Computed values

* cobalt platinum ruthenium oxide CoPtRuO6 (P-31c), calculated at 300 K: r²SCAN+U frequency at 50% cumulative lattice thermal conductivity for 100 nm grains 88 cm^-1, frequency at 90% cumulative lattice thermal conductivity for 100 nm grains 206 cm^-1
* Ca6Sn2NF (Fm-3m), n-type carriers: HSE06+SOC S at carrier concentration 1e+18 cm⁻³ and T = 300 K -348 μV K⁻¹, S at carrier concentration 1e+19 cm⁻³ and T = 300 K -166 μV K⁻¹, S at carrier concentration 1e+20 cm⁻³ and T = 300 K -55 μV K⁻¹